compound  symmetry  theory  result  experiment
DyCu4In  No. 216  PBEsol, quasi-harmonic to first order  αL (directional mean, 300 K, PBEsol) 14.5 ×10⁻⁶ K⁻¹; average αL (PBEsol, 300–1000 K) 15.0 ×10⁻⁶ K⁻¹; GGA-PBEsol mean Grüneisen coefficient at 300 K 1.96; (∂P/∂T)_V at 300 K from PBEsol 5.18 MPa/K  -
AlB2-type LuB2  -  PBEsol, quasi-harmonic to first order  αL (directional mean, 300 K, PBEsol) 6.2 ×10⁻⁶ K⁻¹; average αL (PBEsol, 300–1000 K) 7.9 ×10⁻⁶ K⁻¹; GGA-PBEsol mean Grüneisen coefficient at 300 K 1.26; (∂P/∂T)_V at 300 K from PBEsol 3.39 MPa/K  -
NbNiB2  No. 62  PBEsol, quasi-harmonic to first order  αL (directional mean, 300 K, PBEsol) 6.2 ×10⁻⁶ K⁻¹; average αL (PBEsol, 300–1000 K) 7.8 ×10⁻⁶ K⁻¹; GGA-PBEsol mean Grüneisen coefficient at 300 K 1.65; (∂P/∂T)_V at 300 K from PBEsol 5.28 MPa/K  -
Ti2AlC MAX phase  -  PBEsol, quasi-harmonic to first order  αL (directional mean, 300 K, PBEsol) 6.8 ×10⁻⁶ K⁻¹; average αL (PBEsol, 300–1000 K) 7.9 ×10⁻⁶ K⁻¹; GGA-PBEsol mean Grüneisen coefficient at 300 K 1.21; (∂P/∂T)_V at 300 K from PBEsol 2.90 MPa/K  linear thermal expansion coefficient 8.7 10⁻⁶/K
Ti2AlB2  P-6m2  PBEsol, quasi-harmonic to first order  αL (directional mean, 300 K, PBEsol) 6.4 ×10⁻⁶ K⁻¹; average αL (PBEsol, 300–1000 K) 7.9 ×10⁻⁶ K⁻¹; GGA-PBEsol mean Grüneisen coefficient at 300 K 1.23; a-axis thermal expansion coefficient at 300 K (PBEsol) 6.3 ×10⁻⁶ K⁻¹; CTE along b at 300 K (PBEsol) 6.3 ×10⁻⁶ K⁻¹; CTE ∥ c at 300 K (PBEsol) 6.6 ×10⁻⁶ K⁻¹  -
CaB2C4  No. 38  PBEsol, quasi-harmonic to first order  αL (directional mean, 300 K, PBEsol) 4.4 ×10⁻⁶ K⁻¹; average αL (PBEsol, 300–1000 K) 6.0 ×10⁻⁶ K⁻¹; GGA-PBEsol mean Grüneisen coefficient at 300 K 0.84; (∂P/∂T)_V at 300 K from PBEsol 1.46 MPa/K  -
TbTl3  Pm-3m  PBEsol, quasi-harmonic to first order  αL (directional mean, 300 K, PBEsol) 20.2 ×10⁻⁶ K⁻¹; GGA-PBEsol mean Grüneisen coefficient at 300 K 2.13; (∂P/∂T)_V at 300 K from PBEsol 3.46 MPa/K  -
LaY3  No. 221  PBEsol, quasi-harmonic to first order  αL (directional mean, 300 K, PBEsol) 9.4 ×10⁻⁶ K⁻¹; average αL (PBEsol, 300–1000 K) 10.3 ×10⁻⁶ K⁻¹; GGA-PBEsol mean Grüneisen coefficient at 300 K 0.80; (∂P/∂T)_V at 300 K from PBEsol 1.06 MPa/K  -
L21 AgAuZn2  -  PBEsol, quasi-harmonic to first order  αL (directional mean, 300 K, PBEsol) 21.1 ×10⁻⁶ K⁻¹; GGA-PBEsol mean Grüneisen coefficient at 300 K 3.02  -
B2 YbZn  No. 221  PBEsol, quasi-harmonic to first order  αL (directional mean, 300 K, PBEsol) 16.6 ×10⁻⁶ K⁻¹; average αL (PBEsol, 300–1000 K) 17.4 ×10⁻⁶ K⁻¹; GGA-PBEsol mean Grüneisen coefficient at 300 K 1.27; (∂P/∂T)_V at 300 K from PBEsol 2.47 MPa/K  -
ZnZrN2  P63/mmc  PBEsol, quasi-harmonic to first order  αL (directional mean, 300 K, PBEsol) 4.0 ×10⁻⁶ K⁻¹; average αL (PBEsol, 300–1000 K) 5.2 ×10⁻⁶ K⁻¹; GGA-PBEsol mean Grüneisen coefficient at 300 K 0.84  -
La4Pb3  No. 220  PBEsol, quasi-harmonic to first order  αL (directional mean, 300 K, PBEsol) 10.7 ×10⁻⁶ K⁻¹; average αL (PBEsol, 300–1000 K) 10.6 ×10⁻⁶ K⁻¹; GGA-PBEsol mean Grüneisen coefficient at 300 K 1.24; (∂P/∂T)_V at 300 K from PBEsol 1.55 MPa/K  -
Hf4Al3  No. 191  PBEsol, quasi-harmonic to first order  αL (directional mean, 300 K, PBEsol) 8.1 ×10⁻⁶ K⁻¹; average αL (PBEsol, 300–1000 K) 8.6 ×10⁻⁶ K⁻¹; GGA-PBEsol mean Grüneisen coefficient at 300 K 1.42; (∂P/∂T)_V at 300 K from PBEsol 2.94 MPa/K  -
SrPd5P3  No. 63  PBEsol, quasi-harmonic to first order  αL (directional mean, 300 K, PBEsol) 12.6 ×10⁻⁶ K⁻¹; average αL (PBEsol, 300–1000 K) 13.3 ×10⁻⁶ K⁻¹; GGA-PBEsol mean Grüneisen coefficient at 300 K 2.20; (∂P/∂T)_V at 300 K from PBEsol 5.15 MPa/K  -
U2NiGa6  No. 225  PBEsol, quasi-harmonic to first order  αL (directional mean, 300 K, PBEsol) 11.6 ×10⁻⁶ K⁻¹; average αL (PBEsol, 300–1000 K) 12.3 ×10⁻⁶ K⁻¹; GGA-PBEsol mean Grüneisen coefficient at 300 K 1.63; (∂P/∂T)_V at 300 K from PBEsol 3.84 MPa/K  -
AlGe3Si6  No. 119  PBEsol, quasi-harmonic to first order  αL (directional mean, 300 K, PBEsol) 2.5 ×10⁻⁶ K⁻¹; average αL (PBEsol, 300–1000 K) 3.4 ×10⁻⁶ K⁻¹; GGA-PBEsol mean Grüneisen coefficient at 300 K 0.35  -
TbTl9  No. 65  PBEsol, quasi-harmonic to first order  αL (directional mean, 300 K, PBEsol) 27.7 ×10⁻⁶ K⁻¹; GGA-PBEsol mean Grüneisen coefficient at 300 K 2.20; (∂P/∂T)_V at 300 K from PBEsol 3.34 MPa/K  -
Ti2BC  Cmcm  PBEsol, quasi-harmonic to first order  αL (directional mean, 300 K, PBEsol) 5.7 ×10⁻⁶ K⁻¹; average αL (PBEsol, 300–1000 K) 7.3 ×10⁻⁶ K⁻¹; GGA-PBEsol mean Grüneisen coefficient at 300 K 1.34  -
KNaTm2Pb4  No. 123  PBEsol, quasi-harmonic to first order  αL (directional mean, 300 K, PBEsol) 24.6 ×10⁻⁶ K⁻¹; GGA-PBEsol mean Grüneisen coefficient at 300 K 1.72  -
Ga3Al4Si3As6  R3m  PBEsol, quasi-harmonic to first order  αL (directional mean, 300 K, PBEsol) 3.2 ×10⁻⁶ K⁻¹; average αL (PBEsol, 300–1000 K) 4.0 ×10⁻⁶ K⁻¹; GGA-PBEsol mean Grüneisen coefficient at 300 K 0.41; (∂P/∂T)_V at 300 K from PBEsol 0.68 MPa/K  -
Ca4MgRh6Sb6  No. 229  PBEsol, quasi-harmonic to first order  αL (directional mean, 300 K, PBEsol) 11.3 ×10⁻⁶ K⁻¹; average αL (PBEsol, 300–1000 K) 11.8 ×10⁻⁶ K⁻¹; GGA-PBEsol mean Grüneisen coefficient at 300 K 1.56; (∂P/∂T)_V at 300 K from PBEsol 3.05 MPa/K  -
Zr3B4C  No. 166  PBEsol, quasi-harmonic to first order  αL (directional mean, 300 K, PBEsol) 5.1 ×10⁻⁶ K⁻¹; average αL (PBEsol, 300–1000 K) 6.6 ×10⁻⁶ K⁻¹; GGA-PBEsol mean Grüneisen coefficient at 300 K 1.39; (∂P/∂T)_V at 300 K from PBEsol 3.61 MPa/K  -
Zr3Nb2Si3N  No. 193  PBEsol, quasi-harmonic to first order  αL (directional mean, 300 K, PBEsol) 6.5 ×10⁻⁶ K⁻¹; average αL (PBEsol, 300–1000 K) 7.2 ×10⁻⁶ K⁻¹; GGA-PBEsol mean Grüneisen coefficient at 300 K 1.55; (∂P/∂T)_V at 300 K from PBEsol 3.62 MPa/K  -
ThRuBN  No. 129  PBEsol, quasi-harmonic to first order  αL (directional mean, 300 K, PBEsol) 6.2 ×10⁻⁶ K⁻¹; average αL (PBEsol, 300–1000 K) 7.1 ×10⁻⁶ K⁻¹; GGA-PBEsol mean Grüneisen coefficient at 300 K 1.63; (∂P/∂T)_V at 300 K from PBEsol 4.11 MPa/K  -